Q: What does r2SCAN give for Zr3GeO8 (No. 25) (remark: doubtful: it includes the strain energy of another functional's geometry)?
A: The ΔHf is -3.17 eV per atom.

Task: estimate the PBEsol result for cubic perovskite RbZnF3 (Pm-3m) (+2% biaxial strain in the (110) plane, other dimensions held) (remark: doubtful).
Answer: direction-averaged hole mass mh (harmonic mean) 1.259 m_0

Q: What does SevenNet-l3i5+D3(BJ) (machine-learned potential) give for hafnium oxide (HfO2) (No. 152) (remark: doubtful)?
A: The energy difference ΔE vs. the rutile-type polymorph is 367.6 meV per atom.

Task: estimate the r2SCAN result for Ni2AsBr (No. 115) (uniaxially strained by +1.2% along [100]).
Answer: strain energy 0.721 meV per atom and σ_uniaxial (tensile > 0) 1.040 GPa

Q: What does PBEsol0 give for Si3H (P-3m1) (-1% biaxial strain in the (0001) plane)?
A: The calculated direct band gap is 3.009 eV.

Task: estimate the PET-OMat-S (machine-learned potential) result for GaAl2AsSb2 (No. 6) (shear strain of +2.25% between the [010] and [100] directions).
Answer: strain energy 1.815 meV per atom and shear stress σs 0.912 GPa

Q: What does PBEsol give for tin dioxide (SnO2) (No. 227)?
A: The effective mass of electrons is 0.25 m_0.
Experiment gives SnO2 (P42/mnm) an electron mass of 0.3 m_e (density-of-states).

Q: What does PBE give for wurtzite GaN (P63mc)?
A: The Hill shear modulus is 104.5 GPa, the VRH Young's modulus is 260.2 GPa, the elastic constant C11 is 323.3 GPa, the elastic constant C12 is 111.4 GPa and the elastic constant C13 is 77.97 GPa.
As measured, it has a shear modulus of 121 GPa (wurtzite, single crystal, indentation), a Young's modulus of 308 GPa (single crystal), a C11 of 377 GPa (wurtzite, single crystal, 300 K, ultrasound resonance), a C12 of 145 GPa (298 K) and a C13 of 110 GPa (wurtzite, 298 K).

Task: estimate the PBE result for tungsten titanium vanadium carbide (WTi2V2C5) (No. 160).
Answer: average volume per atom 9.8 Å³ per atom

Task: estimate the r2SCAN result for ZnCd2Hg3S3Te3 (No. 8) ((001)-plane biaxial strain: +1%).
Answer: calculated band gap Eg 0.00 eV

Task: estimate the LDA result for rock-salt yttrium antimonide (No. 225).
Answer: mean density of states in a window of roughly ±0.2 eV centred on EF 0.146 states/eV per atom, ħω_p (directional average) 2.821 eV and orientation-averaged ρλ product 47.79 10⁻¹⁶ Ω m²

Task: estimate the PBE+D3(BJ) result for WMoS2Se2 (P-6m2) (-3% biaxial strain in the (0001) plane) (remark: without LO-TO splitting).
Answer: highest-frequency Γ mode without LO–TO splitting 470 cm-1

Q: What does PBE+U give for barium silver vanadium fluoride (BaAgV2F11) (No. 87)?
A: The length of lattice vector a is 8.120 Å and the length of lattice vector c is 11.69 Å.

Q: What does PBE give for a sheet of VS2 (remark: doubtful)?
A: The work function φ is 5.56 eV.

Q: What does PBE+D3(BJ) give for NbPF (No. 187)?
A: The average volume per atom is 15.4 Å³ per atom.

Task: estimate the LDA result for a 2D form of tin monoxide (SnO) (uniaxially strained in-plane by +0.75%, normal to a shortest lattice vector).
Answer: IP 5.59 eV